Computed values

We ran DFT-PBEsol on monoclinic intermetallic VCd in P2₁/m and found that its mass density is 8.139 g/cm3, its average nearest-neighbor distance is 2.594 Å, its a-axis lattice constant is 2.789 Å, its b-axis lattice constant is 2.786 Å, its unit cell dimension c is 8.587 Å and its β (conventional cell) is 92.72 degrees.
We ran DFT (LDA) on orthorhombic TiBr₂Cl in Ama2 and found that its N(E) within ~0.2 eV of E_F is 0.759 states/eV per atom, its degree of spin polarisation around E_F is 34.70 % and its maximum spin magnetic moment on a single atom is 0.159 μ_B.
We ran DFT-r2SCAN on Hf2BAs in Cmcm and found that its average volume per atom is 16 Å³/atom.
We ran DFT-r2SCAN on tetragonal NaNiTl₂F₆ (sodium nickel thallium fluoride) in I4/mmm (on the lattice of NaPdTl2F6) and found that its net magnetization is 0.1 μB/atom.